DFT results

| Crystal | Space group | System | Functional | Remark | Barrier for electrons from GaAs by HSE06 at the most stable face [eV] |
|---|---|---|---|---|---|
| V2SrO5 | #59 | (021) face | band alignment (HSE06, as a correction to r²SCAN+rVV10) | about 1.3 eV more on a face of like energy | 0.48 |